With hybrid DFT (HSE06), we obtain for a neutral Sc vacancy in Sc2CrSbO8 in Cmmm (24-atom cell) a net μ<sub>spin</sub> per cell of 1 μB, a maximum local spin moment of 0.202 μB and a calculated energy gap between occupied and unoccupied states of 0.200 eV.
Calculations on P substituting for O (3-fold site) in a sheet of PdSeO3 (1 in 18) with vdW-DF-C09 yield a net μ<sub>spin</sub> per cell of 1 μB and a maximum local spin moment of 0.444 μB.
With optB88-vdW, we obtain for P substituting for O in rutile SnO2 in P42/mnm (3.12% P) a net μ<sub>spin</sub> per cell of 1 μB and a maximum local spin moment of 0.387 μB.
With DFT (PBEsol), we obtain for a substitutional Ir impurity at the Zn site (site 5 of 8) in S1 Zn1 in P3m1, no. 156 (substitution level 1/24) a net μ<sub>spin</sub> per cell of 2.993 μB.